Simulation summary

Compound & Functional & Remark & Surface stress change Δτ [N/m] \\
\hline
Cl/H-terminated Si(111) (Cl:H = 2:1, ε = −2.5%) & PBEsol & counted from the hydrogen-terminated face & -0.0572 \\
(111) diamond face strained by −1.5% with hydrogen on two thirds of its sites and OH on the rest & LDA & counted from the hydrogen-terminated face & -0.240 \\
⅔ Br + ⅓ NC on Si(111) & PBEsol & counted from the hydrogen-terminated face & -0.284 \\